{"compound": "rhombohedral Ra3Y4O9", "space_group": "R32, rhombohedral", "method": "DFT-r2SCAN", "nearest-neighbour bond length d(Y–O) [angstrom]": 2.21, "nearest-neighbour bond length d(Ra–O) [angstrom]": 2.83}
{"compound": "orthorhombic Ni14PtAu", "space_group": "Amm2, orthorhombic", "method": "DFT-r2SCAN", "first-neighbor distance r(Ni–Ni) [angstrom]": 2.43, "nearest-neighbour bond length d(Ni–Au) [angstrom]": 2.52, "nearest-neighbour bond length d(Ni–Pt) [angstrom]": 2.52}
{"compound": "orthorhombic Ba2Bi3", "space_group": "Pnna, orthorhombic", "method": "r2SCAN+rVV10", "first-neighbor distance r(Bi–Bi) [angstrom]": 3.07, "nearest-neighbour bond length d(Ba–Bi) [angstrom]": 3.57}
{"compound": "cubic ZrNi4Pd", "space_group": "F-43m, cubic", "method": "DFT-r2SCAN", "first-neighbor distance r(Ni–Ni) [angstrom]": 2.37, "nearest-neighbour bond length d(Ni–Pd) [angstrom]": 2.79, "nearest-neighbour bond length d(Zr–Ni) [angstrom]": 2.79}